DFT results

* LaScAl2O6 (P21/c, No. 14): PBEsol average of the 6 shortest interatomic distances from the La site 2.536 Å
* YLaSi2O7 (C2, No. 5): PBE average of the 6 shortest interatomic distances from the La site 2.446 Å
* YLaTaNbO8 (P2, No. 3): r2SCAN average of the 6 shortest interatomic distances from the La site 2.436 Å